Task: estimate the MS-B86bl result for AsNbO$_{4}$ (space group P$\bar{1}$) (remark: doubtful: it includes the strain energy of another functional's geometry).
Answer: formation energy -1.90 eV per atom

Task: estimate the DFT (r2SCAN) result for LaAuCuGa$_{2}$ (space group P4/nmm).
Answer: formation energy -0.61 eV per atom

Q: What does optB88-vdW give for Ti$_{2}$TaGe$_{2}$ (space group P4/mbm)?
A: The formation energy is -0.50 eV per atom.

Task: estimate the GAM result for BeZnSiGeAs$_{4}$ (space group I$\bar{4}$).
Answer: formation energy 0.03 eV per atom

Task: estimate the hybrid DFT (HSE06) result for Au$_{8}$In (space group C2/m) (remark: doubtful: it includes the strain energy of another functional's geometry).
Answer: formation energy -0.06 eV per atom

Q: What does DFT (PBEsol) give for Pd2Cd5In (space group P3m1)?
A: The formation energy is -0.26 eV per atom.

Task: estimate the hybrid DFT (HSE06) result for BaRh$_{6}$Si$_{4}$ (space group P$\bar{6}$m2).
Answer: formation energy -0.99 eV per atom

Task: estimate the r²SCAN+SOC result for YCuSTe (space group P2$_{1}$/c) (remark: doubtful: it includes the strain energy of another functional's geometry).
Answer: formation energy -1.36 eV per atom

Task: estimate the DFT (PBEsol) result for A15 Nb$_{3}$Pt (space group Pm$\bar{3}$n).
Answer: formation energy -0.43 eV per atom

Task: estimate the MACE-MPA-0 (machine-learned potential) result for PdAgZn$_{2}$ (space group Fm$\bar{3}$m).
Answer: formation energy -0.30 eV per atom

Task: estimate the DFT (PBEsol) result for SrMgZn3O5 (space group Cm).
Answer: formation energy -1.89 eV per atom

Q: What does DFT-LDA give for Sr$_{2}$LaAl$_{2}$Ge$_{4}$ (space group C2/m) (remark: doubtful: it includes the strain energy of another functional's geometry)?
A: The formation energy is -0.58 eV per atom.

Task: estimate the DFT (r2SCAN) result for RbLi2F3 (space group I4/mmm).
Answer: formation energy -3.10 eV per atom

Task: estimate the hybrid DFT (HSE06) result for TaNb$_{2}$Co$_{9}$ (space group R$\bar{3}$m) (remark: doubtful: it includes the strain energy of another functional's geometry).
Answer: formation energy 0.30 eV per atom

Task: estimate the hybrid DFT (HSE06) result for TiVO3 (space group R3c) (remark: not the ground state; doubtful: it includes the strain energy of another functional's geometry).
Answer: formation energy -2.99 eV per atom

Q: What does DFT-LDA give for Ge$_{7}$Si$_{3}$C$_{6}$ (space group Cm) (remark: doubtful: it includes the strain energy of another functional's geometry)?
A: The formation energy is 0.57 eV per atom.

Task: estimate the PET-OMAD-S (machine-learned potential) result for IrP$_{2}$ (space group P2$_{1}$/c).
Answer: formation energy -0.79 eV per atom

Task: estimate the DFT (r2SCAN) result for Cs$_{2}$YbBr$_{4}$ (space group I4/mmm).
Answer: formation energy -2.36 eV per atom

Task: estimate the PET-MAD-S 1.6 (machine-learned potential) result for Ba$_{2}$Au (space group I4/mcm).
Answer: formation energy -0.56 eV per atom

Task: estimate the SOGGA result for Ag$_{2}$AlF$_{5}$ (space group Immm) (remark: doubtful: it includes the strain energy of another functional's geometry).
Answer: formation energy -2.17 eV per atom

Task: estimate the BEEF-vdW result for La2Ni4AsPN2 (space group Amm2) (remark: doubtful: it includes the strain energy of another functional's geometry).
Answer: formation energy -0.78 eV per atom

Q: What does OFR2 give for α-ThCl$_{4}$ (remark: doubtful: it includes the strain energy of another functional's geometry)?
A: The formation energy is -2.37 eV per atom.
Measurements on ThCl4 (I41/a) find a formation enthalpy of -1186.8 kJ/mol, or -2.4601 eV/atom (tetragonal, 298 K).

Task: estimate the DFT (r2SCAN) result for Fr$_{2}$PoCl$_{4}$Br$_{2}$ (space group I4/mmm).
Answer: formation energy -1.53 eV per atom

Task: estimate the DFT (r2SCAN) result for BaSbAs (space group P3m1).
Answer: formation energy -0.85 eV per atom

Q: What does DFT-LDA give for Bi$_{4}$STe$_{2}$Se$_{3}$ (space group Cm) (remark: doubtful: it includes the strain energy of another functional's geometry)?
A: The formation energy is -0.29 eV per atom.

Task: estimate the DFT (r2SCAN) result for Tl$_{2}$HgSiSe$_{4}$ (space group I$\bar{4}$2m).
Answer: formation energy -0.48 eV per atom

Task: estimate the rev-vdW-DF2 result for Ge$_{2}$Bi$_{3}$SbSe$_{8}$ (space group Pm).
Answer: formation energy -0.30 eV per atom

Task: estimate the DFT (r2SCAN) result for CuVO$_{3}$ (space group Cm) (remark: doubtful: it includes the strain energy of another functional's geometry).
Answer: formation energy -1.90 eV per atom

Task: estimate the r²SCAN+D3(BJ) result for ScAg2Zn (space group P4mm).
Answer: formation energy -0.19 eV per atom

Task: estimate the MACE-MPA-0+D3(BJ) (machine-learned potential) result for Sc$_{4}$Sb$_{3}$AsO$_{12}$ (space group R3m).
Answer: formation energy -2.59 eV per atom

Q: What does AM05 give for Ti4Mn4VFe3Al4 (space group P-43m) (remark: doubtful: it includes the strain energy of another functional's geometry)?
A: The formation energy is -0.25 eV per atom.

Q: What does DFT (PBEsol) give for HfVSn2O8 (space group Immm)?
A: The formation energy is -2.30 eV per atom.